Computed values

ordered GeSe0.75S0.25 [P-1], potassium substitutional on germanium, at the 2i position of the ordered alloy, a site surrounded by 1 S and 2 Se atoms at 2.53 Å on average / DD-RSH-CAM + a hydrogenic model with r²SCAN's band mass (remark: this method missed its lab check) / transition level above valence band (0/-1): 0.04 eV / transition level below conduction band (0/-1): 1.37 eV
sapphire (Al2O3), magnesium–copper complex (Mg(Al)–Cu(i)), charge +1, spin 1/2, about C1 symmetry, nucleus: O with 3 Al at 1.87 to 2.08 Å, 1 Cu at 1.94 Å and 1 Mg at 2.08 Å, 1.94 Å from the atom with the most spin / DD-PBE0 on HSE06 geometries / isotropic ¹⁷O hyperfine coupling a: -35.4 MHz / axial ¹⁷O hyperfine coupling b (A∥ = a + 2b): -13.8 MHz / net spin on the atom (in its Voronoi cell): 0.070 electrons
α-quartz SiO2(10-10) with a vicinal silanol density of 7.6 nm⁻², band of the Si-O stretch of OH bonded to Si (the higher in wavenumber of 2 such; 3 modes per cell) at the reacting site before the step O-H* + HfCl4 → O-HfCl3* + HCl, in-plane cell area of 1.3 nm² / rev-vdW-DF2 (remark: such values missed their lab check in r2SCAN+rVV10) / harmonic wavenumber (intensity-weighted mean): 943 cm-1
tetragonal BaTiO3, selenium substitutional on oxygen, Wyckoff 1b site, 2-fold coordinated by Ti, mean neighbour distance 2.05 Å / r²SCAN (remark: the perfect host is probably unstable at 0 K) / distance from the Se atom to its nearest neighbour, O (charge +4): 1.79 Å / displacement of the Se atom from the lattice site (charge +4): 0.92 Å / distance from the Se atom to its nearest neighbour, O (charge +2): 1.88 Å / displacement of the Se atom from the lattice site (charge +2): 0.19 Å
β-Si3N4(0001) covered with NH2 (6.0 nm⁻²) and NH (6.0 nm⁻²), band of the N-C stretch of CH3 bonded to N (mixed with the C-C stretch of CH3 bonded to C; the lower in wavenumber of 2 such; one mode per cell) at the reacting site before the step N-Hf(NH2)(NEtMe)2* + NH3 → N-Hf(NH2)2(NEtMe)* + HNEtMe (earlier: Hf(NEtMe)4 binds at N-H and loses NEtMe as HNEtMe, then NH3 replaces the grafted group's NEtMe with NH2, releasing HNEtMe), in-plane cell area of 1.5 nm² / r²SCAN+rVV10 (remark: not checked against measurements) / infrared intensity (per cell, field normal to the surface): 2.5 km/mol
lone aluminum adatom on monolayer MoSe2 / r²SCAN+rVV10 (remark: this method missed its lab check on metal adatoms) / adsorption energy from the free atom (negative if bound): -1.388 eV
amorphous GaZnO_x (Ga/Zn = 1/5), Zn atom (bonded to 4 O at 1.93 to 1.99 Å) (the lower in coupling of 2 such), defect-free, melt-quenched sample 4 / r²SCAN with semicore states (remark: such values missed their lab check; a learned potential made the glass) / quadrupole coupling C_Q of ⁶⁷Zn: 14.4 MHz
bare Pt(111), ordered monolayer of the phosphonic acid C12H11O3P (R-PO(OH)2 → RPO3H* + ½ H2, R = biphenyl-4-yl) / r²SCAN+rVV10 on rev-vdW-DF2 geometries (remark: not checked against measurements; a small difference, which magnifies errors; at one density or more, includes a rearrangement of the surface) / reaction energy per added molecule (on going from 4.28 to 5.00 per nm², negative if favourable): -1.6 eV
interfacial Cu replacing Al in the CSL-matched interface of bcc Ta(110) with NiAl(110), interfacial solute density of one atom per 0.70 nm², 2:3 surface cells in coincidence at 0°, tantalum layer strained by 0.1% and 0.1% / r²SCAN (remark: not checked against measurements; an idealized interface, with no sites tried inside the Ta; the conductor would break within itself first) / free-surface segregation energy from a substitutional site in bulk NiAl (negative if bound) (solute on the Ta fracture surface): 1.43 eV
gaseous CClBr2, name: dibromochloromethyl radical / G0W0@ωB97X-D3(BJ)//ωB97X-D3(BJ) (remark: not checked against measurements) / binding energy of occupied level 1 (counted from the highest, with levels of like energy grouped): 8.5 eV / binding energy of occupied level 2 (counted from the highest, with levels of like energy grouped): 10.9 eV / binding energy of occupied level 3 (counted from the highest, with levels of like energy grouped): 11.1 eV / binding energy of occupied level 4 (counted from the highest, with levels of like energy grouped): 11.5 eV / binding energy of occupied level 5 (counted from the highest, with levels of like energy grouped): 11.8 eV / binding energy of occupied level 6 (counted from the highest, with levels of like energy grouped): 12.3 eV
initially bare Rh(100), after adsorbing 10.5 Br per nm², 1.15 nm² cell / r²SCAN+rVV10 (remark: a rebuilt layer, which a real surface needn't reach; its electronic state is in doubt; r2SCAN+rVV10's magnetism here may be an artefact) / number of broken back bonds in the cell: 8
amorphous Ti45Al30O25, melt-quenched / GGA-PBEsol (remark: a learned potential made the glass) / typical distance from O to the nearest O: 2.58 Å / typical distance from O to the nearest Al: 3.18 Å / typical distance from O to the nearest Ti: 1.97 Å / typical distance from Al to the nearest Al: 2.61 Å / typical distance from Al to the nearest Ti: 2.69 Å / typical distance from Ti to the nearest Ti: 2.79 Å
one Sc atom on suspended single-layer 1H-MoSe2 with two vertically aligned Se vacancies, one per face / RPBE on r²SCAN+rVV10 geometries (remark: the same calculation in r2SCAN+rVV10 missed its lab check) / binding energy (at its deepest site, against the free atom, positive if bound): 3.78 eV / energy relative to the free atom (at the transition state for passing through): -1.35 eV / energy relative to an adatom on the pristine sheet (at its deepest site): -2.49 eV / energy relative to an adatom on the pristine sheet (at the transition state for passing through): -0.05 eV
a-InGaZnO (In:Ga:Zn = 1:3:6), O atom (bonded to 4 Zn; 2.45 Å from the defect) at interstitial H (charge -1; as a hydroxyl; nearest metals Zn at 2.4 Å, Zn at 2.4 Å, Ga at 2.6 Å, In at 2.7 Å and Ga at 3.0 Å) / LAK on r²SCAN geometries (remark: such values missed their lab check; a learned potential made the glass; metals trap two of the electrons, and in HSE06 such forms are almost never as stable as charge +1; includes a lasting rearrangement of the glass; the sign means little, as η is near 1) / quadrupole coupling C_Q of ¹⁷O: -3.11 MHz
pristine (111) facet of Au, ordered monolayer of the carboxylic acid C12H22O2 (R-COOH → RCOO* + ½ H2, R = undec-10-enyl), 5.49 molecules/nm², 2 per cell / rev-vdW-DF2 (remark: this kind of calculation missed its lab check; without the herringbone reconstruction) / monolayer thickness (from the uncoated surface's top atom to the molecules', not counting H): 14.9 Å
Si-Si bond rupture of SiH(OH)-Si under attack by HF (with H3O⁺) in aqueous solution, on an edge of a ten-atom cage of silicon with H caps, as on a (100) face (cluster model), with 3 extra water molecules treated explicitly, 1 mol L⁻¹ preassembled etchant, via an associative pathway / r²SCAN-D4/SMD//B3LYP-D4 (remark: this method missed its lab check) / Gibbs energy barrier at 25 °C (largest rise from the reactants or any minimum reached first): 102.6 kJ/mol / log10 of the Eyring rate per bond in s⁻¹ (25 °C, 1 mol/L of preassociated etchant): -5.2
a-InGaZnO (In:Ga:Zn = 3:1:2), In atom (bonded to 5 O; to 6 O without the defect; 2.54 Å from the defect) at an O vacancy holding two H (charge 0; as two H on metals; the missing O was bonded to 4 In; nearest metals In at 2.1 Å, In at 2.2 Å, In at 2.5 Å, In at 2.5 Å and Ga at 3.6 Å) / LAK on r²SCAN geometries (remark: such values missed their lab check, which had only other elements; a learned potential made the glass) / quadrupole coupling C_Q of ¹¹⁵In: 230 MHz
bare Cu(111), surface Cu atom (bonded to 9 Cu, and to Cd of the adsorbate; level with the adsorbate-free surface's top heavy atom; one of 3 alike) beside reacted CdMe2 (split into CH3Cd (on Cu) and CH3 (on Cu)), coverage 1.14 per nm² / r²SCAN+rVV10 (remark: other products may be lower) / shortest bond length Cu-Cu: 2.49 Å / longest bond length Cu-Cu: 2.54 Å / bond length Cu-Cd (to the adsorbate): 2.67 Å
H in an interstitial position in amorphous In-Ga-Sn-Zn oxide (In:Ga:Sn:Zn = 2:1:1:2), 145-atom model no. 1 / HSE06 + transition-state theory with r²SCAN prefactors (remark: a learned potential made the glass; the activation energy is too high, to judge by measurements on In-Ga-Zn oxides) / log10 of the defect's diffusivity in cm²/s (charge +1, at 100 °C): -19.3 / log10 of the defect's diffusivity in cm²/s (charge +1, at 200 °C): -15.5 / log10 of the defect's diffusivity in cm²/s (charge +1, at 300 °C): -13.0 / log10 of the defect's diffusivity in cm²/s (charge +1, at 400 °C): -11.2
pseudomorphic Si0.5Ge0.5/Si(001), Ge atom (bonded to 2 Si at 2.40 to 2.41 Å and 1 Ge at 2.58 Å; 2.1 Å from the defect's centre; 2.2 Å into the Si0.5Ge0.5 from the interface) at a Ge vacancy (charge 0; 0.7 Å into the Si0.5Ge0.5 from the interface) in a stack / HSE06 ΔSCF (remark: atoms' shifts narrowly missed their lab check; one small model of the interface; includes a wider rearrangement of the stack; atoms move off their sites) / core-level Ge 2p binding-energy shift (relative to the mean line inside the Si0.5Ge0.5 without the defect): -0.06 eV
amorphous InZnO_x (In/Zn = 5/1), O atom (bonded to 2 In and 1 Zn; 2.54 Å from the defect) at an O vacancy holding one H (charge +1; as H on metal; the missing O was bonded to 4 In; nearest metals In at 2.0 Å, In at 2.4 Å, In at 2.4 Å, In at 2.9 Å and In at 3.4 Å) / r²SCAN (remark: not checked against measurements; a learned potential made the glass; without the cell's charged background, about 0.2 eV higher per unit of positive charge; with the core hole its sign may differ) / initial-state O 1s binding-energy shift (relative to its element's mean in the defect-free film): 0.04 eV / initial-state O 1s binding-energy shift (relative to the same atom without the defect): 0.04 eV
a free-standing (001) film of 6 cation layers cut from monoclinic (P21/c) ZrO2, 2×1 cell, bare, doped with 1 La for Zr and 1 F for O per 54 Å² cell, dopants in the second cation layer / r²SCAN+rVV10 (remark: not checked against measurements) / mean change on doping in the bond vectors of cation layer 1 (counted from the face near the dopants): 0.13 Å / mean change on doping in the bond vectors of cation layer 2 (counted from the face near the dopants): 0.20 Å / mean change on doping in the bond vectors of cation layer 3 (counted from the face near the dopants): 0.12 Å / mean change on doping in the bond vectors of cation layer 4 (counted from the face near the dopants): 0.04 Å / mean change on doping in the bond vectors of cation layer 5 (counted from the face near the dopants): 0.02 Å / mean change on doping in the bond vectors of cation layer 6 (counted from the face near the dopants): 0.02 Å
P vacancy near the interface of coherently strained In0.5Ga0.5As on InP(001), 2.3 Å deep in InP, measured from interface 1 / HISS (remark: one site in one model; a metastable level in HSE06; the same calculation in HSE06 missed its lab check) / transition level above valence band of In0.5Ga0.5As (+3/+2): 0.14 eV / transition level above valence band of In0.5Ga0.5As (0/-1): 0.76 eV
rhombohedral LaAlO3 [R-3c], interstitial Co, in the lowest form on its migration path / HSE (remark: rough, as the host's stress is far from linear; a rival form or path lies close; the supercell may bias an open shell's anisotropy; depends on the cell's size; not checked against measurements) / lowest principal value of the elastic dipole (positive if it expands the crystal) (charge 0): 9.6 eV / middle principal value of the elastic dipole (positive if it expands the crystal) (charge 0): 15.5 eV / highest principal value of the elastic dipole (positive if it expands the crystal) (charge 0): 22.3 eV